| Compound | Symmetry | Case | Method | Remark | Result |
|---|---|---|---|---|---|
| Hf1 Ir1 Si2 | Pmn21 | - | PBEsol | - | bulk modulus 186 GPa |
| ordered Cs0.5RbNa1.5As | R-3m | - | HSE06 | - | heat of formation -0.37 eV/atom |
| Ge1 Ta2 | I4/mmm | using the Ta2Sn cell parameters | HSEsol | without LO-TO splitting | top zone-centre optical mode 159 cm⁻¹ |
| Hf1 N2 Zn1 | P3m1 | - | r2SCAN | - | a-axis lattice constant 3.246 Å; unit cell dimension c 5.281 Å; ρ_calc 9.369 g cm⁻³; average nearest-neighbor distance 2.028 Å |
| Hf2 Rh3 Y1 | P4/mmm | - | MS-B86bl | - | average DOS within approximately ±0.2 eV of the Fermi level 0.749 states/eV per atom |
| B20 RuGe | P213 | -2% uniaxial strain along [001] | PET-OMat-S (machine-learned potential) | - | strain energy 2.353 meV/atom; stress along the uniaxial loading direction (positive for tension) -2.706 GPa |
| Sr2LaBiO6 | R-3 | - | HSE06 | - | ρ_calc 6.418 g cm⁻³; average nearest-neighbor distance 2.206 Å; a-axis lattice constant 6.145 Å; unit cell dimension c 14.70 Å; average nearest-neighbor distance at the 6-coordinate Sr site 2.630 Å |
| Ca1 Pb1 S2 | R-3m | - | PBEsol | - | lowest zone-center optical phonon frequency (negative if imaginary) 75.71 cm⁻¹; mean high-frequency relative permittivity 7.719; mean κ_lat (T = 300 K) 2.630 W/m·K; basal-plane (⊥ c) lattice thermal conductivity at T = 300 K 2.722 W/m·K; κ_L along the c axis at 300 K 2.446 W/m·K; isotropic average of the lattice thermal conductivity tensor at 300 K in the absence of isotopic disorder 2.641 W/m·K |